DFT results

A (101) film of PtAl4Ge (about 14 Å thick (on the ordered crystal's own axes)) was studied in DFT-PBEsol, where its lattice constant a equals 4.275 Å, its lattice constant b equals 7.227 Å, its mean distance to the nearest neighbour equals 2.515 Å and its height between the outermost atoms equals 11.79 Å.
Mn substituting for V in ZnVAlO4 (space group Imma) (1 in 4) was studied in DFT-r2SCAN, where its lattice constant a equals 5.739 Å, its lattice constant b equals 5.797 Å, its lattice constant c equals 8.428 Å, its mean distance from the doped site to its 6 nearest neighbours equals 2.010 Å and its change in volume per atom equals -0.201 %.
Within rVV10, Sb6S2Se2Te5 (space group P-1) is found to have a lattice constant a of 4.238 Å, a lattice constant b of 10.45 Å and a lattice constant c of 11.17 Å.
A (11-20) film of intermetallic ZrAuGa (roughly 9 angstroms thick) was studied in DFT-PBEsol, where its lattice constant a equals 6.675 Å, its lattice constant b equals 7.500 Å, its mean distance to the nearest neighbour equals 2.642 Å and its height between the outermost atoms equals 6.842 Å.
hexagonal gadolinium sesquioxide (space group P-3m1) was studied in DFT-PBEsol, where its lattice constant a equals 3.705 Å and its lattice constant c equals 5.834 Å.
Ga6PAs5 (space group C2) was studied in DFT-r2SCAN, where its lattice constant a equals 12.59 Å, its lattice constant b equals 5.625 Å and its lattice constant c equals 7.968 Å.
Within DFT-HSE06, the francium palladium selenide Fr2PdSe2 (space group Immm) is found to have a lattice constant a of 3.891 Å, a lattice constant b of 7.989 Å and a lattice constant c of 10.97 Å.
Sn-site In (site 1 of 5) in ordered Sn0.3125Ge0.6875 (space group Cm) (site fraction 1/15) was studied in DFT-r2SCAN, where its lattice constant a equals 7.273 Å, its lattice constant b equals 4.199 Å, its lattice constant c equals 27.91 Å, its mean distance from the doped site to its 4 nearest neighbours equals 2.740 Å and its change in volume per atom equals -0.338 %.
Ni substituting for Mn in V3Mn2Fe (space group P4/mmm) (1 in 8) was studied in DFT-r2SCAN (remark: doubtful), where its lattice constant a equals 2.973 Å, its lattice constant c equals 8.953 Å, its mean distance from the doped site to its 8 nearest neighbours equals 2.571 Å and its change in volume per atom equals -0.916 %.
Au substituting for Al in Ta4AlC3 (space group P63/mmc) (16.7% Au) was studied in DFT-r2SCAN, where its lattice constant a equals 3.124 Å, its lattice constant c equals 24.26 Å, its mean distance from the doped site to its 12 nearest neighbours equals 3.016 Å and its change in volume per atom equals 0.266 %.
Within DFT-r2SCAN, ordered Sn0.1Si0.9 (space group Cm) is found to have a lattice constant a of 6.799 Å, a lattice constant b of 19.63 Å and a lattice constant c of 3.921 Å.
Within DFT-PBEsol, Mg-site Cd in intermetallic MgIn2 (space group I4/mmm) (site fraction 1/9) is found to have a lattice constant a of 3.303 Å, a lattice constant c of 13.00 Å, a mean distance from the doped site to its 12 nearest neighbours of 3.199 Å and a change in volume per atom of 0.198 %.
the tantalum aluminum silicide Ta4AlSi (space group I422) was studied in DFT-r2SCAN, where its lattice constant a equals 6.252 Å, its lattice constant c equals 5.069 Å, its density equals 13.05 g/cm³, its mean distance to the nearest neighbour equals 2.624 Å and its shortest distance between two atoms equals 2.535 Å.
N-site B (next to 4 Ti and 2 Zr) in hafnium zirconium titanium nitride HfZr2Ti3N6 (space group P2/m) (site fraction 1/12) was studied in DFT-r2SCAN, where its lattice constant a equals 5.446 Å, its lattice constant b equals 3.145 Å, its lattice constant c equals 7.704 Å, its mean distance from the doped site to its 6 nearest neighbours equals 2.214 Å and its change in volume per atom equals 1.443 %.
I-site Te in La2GeI2 (space group R-3m) (dopant: Te, 7.14%) was studied in rev-vdW-DF2, where its lattice constant a equals 4.444 Å, its lattice constant c equals 32.39 Å, its mean distance from the doped site to its 3 nearest neighbours equals 3.136 Å and its change in volume per atom equals -0.412 %.
F-site O (site 4 of 4) in K2BF6 (space group Cm) (dopant: O, 16.7%) was studied in DFT-r2SCAN (remark: doubtful), where its lattice constant a equals 9.792 Å, its lattice constant b equals 5.358 Å and its lattice constant c equals 5.136 Å.